Calculated properties

Tl2PO3 (space group Pbca) by r2SCAN => distance to the next valence band 0.00 eV
Fr2Ga2As2O7 (space group Imm2) by r2SCAN => distance to the next valence band 0.23 eV
Sr4AsSe2Cl (space group I4/mmm) by r2SCAN+rVV10 => distance to the next valence band 0.00 eV
ScKGeSe$_{3}$ (space group P2$_{1}$/m) by r2SCAN+rVV10 => distance to the next valence band 0.57 eV
C$_{17}$H$_{13}$ClN$_{2}$O (space group P$\bar{1}$) by r2SCAN+rVV10 => distance to the next valence band 0.13 eV
ZnHoAsO (space group P4/nmm) by r2SCAN => distance to the next valence band 0.00 eV
PbP$_{2}$O$_{6}$ (space group P2$_{1}$/c) by r2SCAN => distance to the next valence band 0.00 eV
CaKPS$_{4}$ (space group P2$_{1}$/m) by r2SCAN+rVV10 => distance to the next valence band 0.12 eV
LaYS3 (space group P21/m) by r2SCAN+rVV10 => distance to the next valence band 0.41 eV
PbKCsO$_{3}$ (space group C2/c) by r2SCAN => distance to the next valence band 0.00 eV
C$_{10}$H$_{10}$N$_{4}$O$_{2}$ (space group C2/c) by r2SCAN+rVV10 => distance to the next valence band 0.00 eV
Ga$_{5}$AgBa$_{7}$Se$_{15}$ (space group P31c) by r2SCAN+rVV10 => distance to the next valence band 0.00 eV
Bi$_{5}$AgTe$_{8}$ (space group F$\bar{4}$3m) by r2SCAN+rVV10 => distance to the next valence band 0.11 eV
CdBa$_{2}$Si$_{2}$O$_{7}$ (space group P$\bar{4}$2$_{1}$m) by r2SCAN => distance to the next valence band 0.04 eV
C$_{6}$H$_{8}$N$_{2}$O$_{6}$ (space group P$\bar{1}$) by r2SCAN+rVV10 => distance to the next valence band 0.00 eV
W$_{2}$CuLaO$_{8}$ (space group P$\bar{1}$) by r2SCAN => distance to the next valence band 0.04 eV